DFT results

α-cristobalite SiO<sub>2</sub>(101) surface with 4.9 NH<sub>2</sub> groups per nm², etch step (*O)SiF3 + HF(g) + H2O(g) → *OH + H2O(g) + SiF4(g) (HF breaking the last Si-O back bond, with H2O as the proton's relay; once the site has reacted with 2 HF), computational cell spanning 1.63 nm² in the surface plane by r²SCAN+rVV10 (remark: the saddle covers only a later part of the step; the surface is metastable, as it has a lower form; so low a frequency is only rough) -> lower bound on the wavenumber of the unstable (imaginary) mode at the TS 108 cm⁻¹